r²SCAN+rVV10 gives a polar o-phase (Pca21) HfO2 (011) film with 8 layers of metal ions and vacuum on both sides (polar axis c, in-plane lattice relaxed, with areas as cut, with 1 × (OH⁻ added on the positive face and H⁺ added on the negative face) per 37 Å² cell) (remark: not checked against measurements) a mean cation q_Bader (cation layer 7 from the +P face) of 2.67 e and a mean cation q_Bader (cation layer 8 from the +P face) of 2.61 e.
r²SCAN+rVV10 gives an m-Hf0.5Zr0.5O2 (011) slab in vacuum (P21/c, 8 cation layers) (alternating Hf/Zr layers, 3 substitution(s) of 2 F for one O per 38 Å² cell on each side) (remark: not checked against measurements) a ⟨q_Bader⟩ of cations in cation layer 7 (numbered from the higher-E_vac side) of 2.70 e and a ⟨q_Bader⟩ of cations in cation layer 8 (numbered from the higher-E_vac side) of 2.73 e.
r²SCAN+rVV10 predicts that a free-standing (101) film of 8 cation layers cut from polar orthorhombic (Pca21) ZrO2 (polar axis c, in-plane lattice relaxed, with areas as cut, with 1 × (OH⁻ added on the positive face and H⁺ added on the negative face) per 37 Å² cell) (remark: not checked against measurements) has a mean cation q_Bader (cation layer 7 from the +P face) of 2.67 e and a mean cation q_Bader (cation layer 8 from the +P face) of 2.62 e.